First-principles data

a free-standing (001) film of 6 cation layers cut from monoclinic (P21/c) Hf0.5Zr0.5O2, Hf and Zr in alternate planes, with 2 × (O replaced by NH) on each face per 27 Å² cell by r2SCAN+rVV10 (remark: not checked against measurements; sensitive to the arrangement of H) -> average cation Bader charge in cation layer 1 (counted from the surface with the higher vacuum level) 2.53 e, average cation Bader charge in cation layer 2 (counted from the surface with the higher vacuum level) 2.61 e, average cation Bader charge in cation layer 3 (counted from the surface with the higher vacuum level) 2.66 e, average cation Bader charge in cation layer 4 (counted from the surface with the higher vacuum level) 2.66 e, average cation Bader charge in cation layer 5 (counted from the surface with the higher vacuum level) 2.63 e, average cation Bader charge in cation layer 6 (counted from the surface with the higher vacuum level) 2.52 e
freestanding (100)-oriented rutile TiO₂ (P42/mnm) film 6 cation layers thick, in-plane cell optimized, areas taken as A_0 (as cut), no surface passivation by r2SCAN+rVV10 (remark: not checked against measurements) -> mean cation Bader charge Q_B in cation layer 1 from the surface, averaged over the upper and lower faces 2.27 e, mean cation Bader charge Q_B in cation layer 2 from the surface, averaged over the upper and lower faces 2.35 e, mean cation Bader charge Q_B in cation layer 3 from the surface, averaged over the upper and lower faces 2.35 e
a free-standing (111) film of 2 cation layers cut from monoclinic (P21/c) ZrO2, bare by r2SCAN+rVV10 (remark: not checked against measurements) -> mean cation Bader charge Q_B in cation layer 1 from the surface, averaged over the upper and lower faces 2.63 e
free-standing wurtzite (P6_3mc) AlN(0001) slab with 4 cation layers, 2×2 in-plane supercell, A = 33 Å², 3 OH⁻ added to the positive termination and an equal number of H⁺ to the negative one by r2SCAN+rVV10 (remark: not checked against measurements) -> avg. cation Bader charge, cation layer no. 1 from positive polar face 2.44 e, avg. cation Bader charge, cation layer no. 2 from positive polar face 2.43 e, avg. cation Bader charge, cation layer no. 3 from positive polar face 2.41 e, avg. cation Bader charge, cation layer no. 4 from positive polar face 2.41 e
β-Ga₂O₃(010) slab in vacuum (10 cation layers, bulk space group C2/m), hkl relative to a 12.2 Å × 3.0 Å × 5.8 Å cell, unpassivated by r2SCAN+rVV10 (remark: not checked against measurements) -> mean cation Bader charge Q_B in cation layer 1 from the surface, averaged over the upper and lower faces 1.89 e, mean cation Bader charge Q_B in cation layer 2 from the surface, averaged over the upper and lower faces 1.92 e, mean cation Bader charge Q_B in cation layer 3 from the surface, averaged over the upper and lower faces 1.95 e, mean cation Bader charge Q_B in cation layer 4 from the surface, averaged over the upper and lower faces 1.95 e, mean cation Bader charge Q_B in cation layer 5 from the surface, averaged over the upper and lower faces 1.95 e
cubic MgO (110) slab model (rock salt, Fm-3m, 10 cation layers, no substrate), double-sided adsorption, 5 H₂O per side per (2×2) cell of 50 Å² by r2SCAN+rVV10 (remark: not checked against measurements) -> mean cation Bader charge Q_B in cation layer 1 from the surface, averaged over the upper and lower faces 1.68 e, mean cation Bader charge Q_B in cation layer 2 from the surface, averaged over the upper and lower faces 1.67 e, mean cation Bader charge Q_B in cation layer 3 from the surface, averaged over the upper and lower faces 1.67 e, mean cation Bader charge Q_B in cation layer 4 from the surface, averaged over the upper and lower faces 1.67 e, mean cation Bader charge Q_B in cation layer 5 from the surface, averaged over the upper and lower faces 1.67 e
free-standing (101)-oriented film of polar orthorhombic HfO₂ (Pmn21, 4 cation layers thick), surfaces labeled by the direction of P in the as-cut film, nothing adsorbed, axes of the 3.4 × 5.1 × 3.8 Å cell by r2SCAN+rVV10 (remark: not checked against measurements; the film left that phase as it relaxed, and what it became depends on the search) -> avg. cation Bader charge, cation layer no. 1 from positive polar face 2.59 e, avg. cation Bader charge, cation layer no. 2 from positive polar face 2.65 e, avg. cation Bader charge, cation layer no. 3 from positive polar face 2.65 e, avg. cation Bader charge, cation layer no. 4 from positive polar face 2.59 e
free-standing wurtzite (P6_3mc) GaN(11-20) slab with 3 cation layers, unpassivated by r2SCAN+rVV10 (remark: not checked against measurements) -> mean cation Bader charge Q_B in cation layer 1 from the surface, averaged over the upper and lower faces 1.50 e, mean cation Bader charge Q_B in cation layer 2 from the surface, averaged over the upper and lower faces 1.62 e
free-standing wurtzite (P6_3mc) ZnO(11-20) slab with 3 cation layers, unpassivated by r2SCAN+rVV10 (remark: not checked against measurements) -> mean cation Bader charge Q_B in cation layer 1 from the surface, averaged over the upper and lower faces 1.21 e, mean cation Bader charge Q_B in cation layer 2 from the surface, averaged over the upper and lower faces 1.27 e